Calculated properties

formula  space group  system  functional  remark  result  lab value
Zr6AlSn  P4/mmm  -  HSE06  -  density of states N(E) averaged over approximately EF ± 0.2 eV 0.621 states/eV per atom  -
Sc2CrN3  I4/mmm  on the lattice of Sc2TiN3  rVV10  -  density of states N(E) averaged over approximately EF ± 0.2 eV 0.243 states/eV per atom; spin polarization near the Fermi level 64.92 %; maximum local spin moment 2.555 μB  -
MnCo2Sn  Fm-3m  -1.5% biaxial strain in the (001) plane  r2SCAN  -  density of states N(E) averaged over approximately EF ± 0.2 eV 0.407 states/eV per atom; mean magnitude of the group velocity on the Fermi surface 5.048 10⁵ m/s; spin polarization near the Fermi level 25.37 %; maximum local spin moment 3.438 μB; strain energy 4.458 meV/atom; average in-plane stress (σxx + σyy)/2 (tensile > 0) -3.628 GPa  unstrained MnCo2Sn (L2_1, Fm-3m): ordered moment 3.6 μB (for Mn)
Ag3Zn  Pm-3m  -  optB88-vdW  -  density of states N(E) averaged over approximately EF ± 0.2 eV 0.278 states/eV per atom; mean magnitude of the group velocity on the Fermi surface 11.68 10⁵ m/s  -
Mn5Si  Cmmm  -  PBEsol  -  density of states N(E) averaged over approximately EF ± 0.2 eV 1.206 states/eV per atom; spin polarization near the Fermi level 41.60 %; maximum local spin moment 2.174 μB  -
AuAgIn  P4/nmm  -  sX-LDA  -  density of states N(E) averaged over approximately EF ± 0.2 eV 0.303 states/eV per atom  -
WTaRu6  P-6m2  -  r2SCAN  -  density of states N(E) averaged over approximately EF ± 0.2 eV 1.256 states/eV per atom  -
ZrIrPtNi  Pmmm  -  HSE06  doubtful: the cells may be in different spin or electronic states, so their differences needn't come from the stated change  density of states N(E) averaged over approximately EF ± 0.2 eV 0.198 states/eV per atom; G_Hill 110.0 GPa; Young's modulus (Voigt–Reuss–Hill average) 282.2 GPa  -
ditungsten nitride  R-3m  at 8 GPa  SCAN+rVV10  -  density of states N(E) averaged over approximately EF ± 0.2 eV 0.529 states/eV per atom; mean magnitude of the group velocity on the Fermi surface 4.155 10⁵ m/s  -
Co3InN  Pm-3m  -  HSE06  -  density of states N(E) averaged over approximately EF ± 0.2 eV 0.149 states/eV per atom; spin polarization near the Fermi level -26.26 %; maximum local spin moment 1.146 μB  -
Sc3FeO  Pm-3m  -  LDA+SOC  -  density of states N(E) averaged over approximately EF ± 0.2 eV 1.221 states/eV per atom; maximum local spin moment 1.957 μB; maximum absolute local orbital moment 0.073 μB  -
La2CdCuSi2  P-6m2  -  HSEsol+SOC  -  density of states N(E) averaged over approximately EF ± 0.2 eV 0.547 states/eV per atom  -